Crystal, Space group, Case, Method, Remark, Result
orthorhombic LaYO3, Pnma, "Y vacancy, in the growth that favours it most", r2SCAN with HSE06 band edges, -, energy of defect formation with the Fermi level at the gap centre -0.18 eV
AgZnAlF6, P-31c, "In on Zn's site, in the growth that favours it most", r2SCAN with HSE06 band edges, further charges may be stable, energy of defect formation with the Fermi level at the gap centre 1.61 eV
ordered Cd0.5Zn0.5O, Pna2_1, "Fe at the Zn position (Fe_Zn), in the growth regime where the defect forms most readily", r2SCAN with HSE06 band edges, "further charges may be stable; Its formation energy is below zero at every Fermi level, so either the crystal takes up this defect in bulk, or a competing phase that would limit it isn't listed", energy of defect formation with the Fermi level at the gap centre -1.42 eV
Cu2FeAsO6, P1, -, r2SCAN+U, -, rms vibrational amplitude of Cu in the a direction at 298 K 0.066 Å; u_rms(Cu) along b at 298 K 0.072 Å; rms thermal displacement of Cu atoms parallel to c at 298 K 0.069 Å; rms vibrational amplitude of Fe in the a direction at 298 K 0.068 Å; u_rms(Fe) along b at 298 K 0.072 Å; rms thermal displacement of Fe atoms parallel to c at 298 K 0.067 Å
NiPd2Pt, P4mm, -, r2SCAN + SOC, -, orbital moment of Ni for c-axis magnetisation 0.038 μ_B; orbital moment of Pt for c-axis magnetisation 0.090 μ_B; orbital contribution to the Ni magnetic moment with spins oriented along the a axis 0.026 μ_B; orbital contribution to the Pt magnetic moment with spins oriented along the a axis 0.129 μ_B
La6ReI10, P-1, -, r2SCAN+rVV10, -, E_hull 12 meV per atom; cohesion energy 4.28 eV atom⁻¹; crystal density 5.35 g/cm^3; formation energy per atom including spin-orbit coupling -1.442 eV atom⁻¹
LiCuAu2, P4/mmm, -, DFT-r2SCAN, -, EFG tensor eigenvalue Vzz for Au -14.0 ×10²¹ V/m²
SrFe2Al9, P6/mmm, -, r2SCAN + SOC, -, magneto-crystalline anisotropy energy density K_MCA 0.058 MJ/m³; magnetic anisotropy energy (MAE) 0.038 meV per magnetic atom
PdPtAl2, P2_1, -, DFT-r2SCAN, -, EFG tensor eigenvalue Vzz for Pt 1.45 ×10²¹ V/m²; platinum electric field gradient (EFG) asymmetry parameter 0.42
La8Ir3PdAu4, R-3m, 193Ir Mössbauer parameters, DFT-r2SCAN, -, Ir Mössbauer ΔEQ -0.96 mm/s; EFG tensor eigenvalue Vzz for Ir -6.24 ×10²¹ V/m²; iridium electric field gradient (EFG) asymmetry parameter 0.07
MoMnInC, P-3m1, -, r2SCAN + SOC, -, orbital moment of Mn for c-axis magnetisation 0.020 μ_B; orbital moment of In for c-axis magnetisation -0.001 μ_B; orbital contribution to the Mn magnetic moment with spins oriented along the a axis 0.021 μ_B; orbital contribution to the In magnetic moment with spins oriented along the a axis -0.003 μ_B
Sr2InTaO6, P2_1/c, Ta vacancy (V_Ta), DD-RSH-CAM, -, E(3+/2+) - E_VBM 2.01 eV; E_CBM - E(3+/2+) 5.23 eV
amorphous Mn35Co31B20P14 alloy, -, -, DFT-r2SCAN, a learned potential made the glass, average coordination number 11.365; bond length (mean) 2.454 Å
Ni6RhCu, Fmmm, -, r2SCAN + SOC, -, Rh orbital magnetic moment (spin quantization axis along b) 0.065 μ_B; Cu orbital magnetic moment (spin quantization axis along b) 0.004 μ_B; orbital contribution to the Rh magnetic moment with spins oriented along the a axis 0.060 μ_B; orbital contribution to the Cu magnetic moment with spins oriented along the a axis 0.005 μ_B
Sc3IrGa3Sn2, P-62m, 193Ir Mössbauer parameters, DFT-r2SCAN, -, Ir Mössbauer ΔEQ 0.42 mm/s; EFG tensor eigenvalue Vzz for Ir 2.71 ×10²¹ V/m²; iridium electric field gradient (EFG) asymmetry parameter 0.00
diamond cubic Si, -, substitutional Se (Se_Si), DD-RSH-CAM, further charges may be stable, "zero-phonon line (ZPL) for electron capture at q = +2 0.65 eV; Franck–Condon relaxation energy on electron trapping by the +2 charge state 0.08 eV; average vibrational quantum for electron capture by a centre of charge +2 42 meV; photoluminescence peak energy for radiative recombination of a conduction-band electron with the defect in charge state +2 0.57 eV; PL FWHM (300 K, electron capture, initial charge +2) 0.16 eV"
CsPO2S, P-1, at a temperature of 300 K, r2SCAN+rVV10, -, ω at 90% κph accumulation (100 nm grains) 423 cm^-1
InS(010)/TlI(010) heterointerface, -, -, r2SCAN+rVV10 with HSE06 band edges, this method missed its lab check, Ec(InS) - Ec(TlI) -0.66 eV
Ag2ZnSiO4, Pc, -, DFT-r2SCAN, -, per-axis rms displacement of Ag atoms from equilibrium at 0 K 0.051 Å; per-axis rms displacement of Zn atoms from equilibrium at 0 K 0.045 Å; per-axis rms displacement of Si atoms from equilibrium at 0 K 0.044 Å; per-axis rms displacement of O atoms from equilibrium at 0 K 0.060 Å
VRh, Cmmm, "V 2p XPS peak, reference: vanadium, in space group 229", DFT-r2SCAN, -, binding energy relative to the Fermi level 512.37 eV; final-state contribution to the CLS -0.42 eV
Na3Tl3HgCl8, R-3m, -, r2SCAN+rVV10, -, EFG tensor eigenvalue Vzz for Hg 2.23 ×10²¹ V/m²; mercury electric field gradient (EFG) asymmetry parameter 0.00; abs(CQ) for Hg 20.9 MHz; highest pure quadrupole resonance frequency of mercury 10.4 MHz
BaIr2BP, I4mm, -, DFT-r2SCAN, -, EFG tensor eigenvalue Vzz for Ir 15.2 ×10²¹ V/m²; iridium electric field gradient (EFG) asymmetry parameter 0.80
K2CuIn3Se6, C2/c, on the r2SCAN+rVV10 structure, G0W0@r2SCAN, -, calculated minimum direct band gap 2.09 eV
Ba2Sn, Pnma, holes, r2SCAN + SOC, "The undoped crystal's own electrons and holes change the coefficient by 10 μV/K or more up to 10¹⁹ per cm³ at 600 K and up to 10²⁰ at 900 K, and the second set's often at heavier doping and lower temperature too. Those values, of which some even have their sign reversed, hang on the gap, and on giving electrons and holes the same relaxation time. r2SCAN usually makes a gap too narrow. HSE06 gives these bands a gap of 0.38 eV", maximum PF/τ at 600 K with a Seebeck coefficient of at least 100 μV/K in magnitude 11 ×10¹⁰ W/(m K² s)